Computed values

Within PBEsol, the intermetallic Hf$_{2}$VPt(110) surface (space group P4/mmm, No. 123) (9.2 Å thick) is found to have an electron work function of 4.13 eV. The (001) surface of La2Rh2Zn (space group C2/c) (11.5 Å film) was studied in HISS, where its electron work function equals 3.29 eV. A two-dimensional structure of HfTaSe (hafnium tantalum selenide) (space group P4/nmm, No. 129) (thickness 1 layer) was studied in LDA, where its electron work function equals 4.26 eV. the intermetallic La$_{5}$In$_{3}$(101) surface (space group I4/mcm, No. 140) (13.8 Å thick) was studied in SOGGA, where its electron work function equals 3.13 eV. Within r2SCAN+rVV10, the (100) surface plane of YNiO$_{3}$ (yttrium nickel oxide) (space group Pnma, No. 62) (11.0 Å thick) is found to have an electron work function of 5.69 eV. A (11$\bar{2}$0)-oriented slab of intermetallic ZrAuGa (around 9 angstroms thick, outermost gold swapped out for copper) was studied in SOGGA, where its electron work function equals 4.16 eV. Within PBEsol, the intermetallic Cu$_{3}$In(0001) surface (space group P6$_{3}$/mmc, No. 194) (6.4 Å thick) is found to have an electron work function of 4.60 eV. the intermetallic CoNi$_{4}$(110) surface (space group I4/m, No. 87) (11.6 Å thick) was studied in PBEsol, where its electron work function equals 4.57 eV. Within HISS, the NbW$_{2}$Ge$_{2}$Si$_{4}$(110) surface (space group I4mm, No. 107) (4.6 Å thick) is found to have an electron work function of 4.57 eV. Within TM, the PtSbAs(001) surface (space group P2$_{1}$/c, No. 14) (12.5 Å thick) is found to have an electron work function of 4.84 eV. Within HSE06, the intermetallic HfTiCu$_{3}$(100) surface (space group P4/nmm, No. 129) (7.9 Å thick) (remark: doubtful: the k-mesh, or the interpolation on it, may be too coarse) is found to have an electron work function of 3.68 eV. The (11$\bar{2}$0) surface plane of Ti$_{3}$TaGa$_{2}$C$_{2}$ (titanium tantalum gallium carbide) (space group P3m1, No. 156) (7.6 Å thick) was studied in LDA, where its electron work function equals 3.26 eV. Within HSEsol, a Fe substitutional on Pt ($\mathrm{Fe_{Pt}}$) in a sheet of PtS$_{2}$ (platinum sulfide) (25% Fe substitution) is found to have an electron work function of 6.31 eV. The (11-20) surface of Ni7Cu2 (space group P-31m) (6.4 Å film) was studied in r2SCAN, where its electron work function equals 4.60 eV. Within HSE06, the (10$\bar{1}$1) surface plane of Co$_{5}$Te$_{6}$ (cobalt telluride) (space group R$\bar{3}$, No. 148) (10.8 Å thick) is found to have an electron work function of 4.78 eV. Within r2SCAN+SOC, the (100) surface plane of TaV$_{5}$C$_{4}$ (tantalum vanadium carbide) (space group C2/m, No. 12) (12.3 Å thick) is found to have an electron work function of 4.40 eV.